{"formula": "NbNi6Sn", "sg": "P4/mmm", "xc": "BEEF-vdW", "energy of formation [eV per atom]": -0.24}
{"formula": "TaZr3C2N2", "sg": "Cmmm", "xc": "DFT (PBEsol)", "resistivity at 300 K [μΩ cm]": 15.9}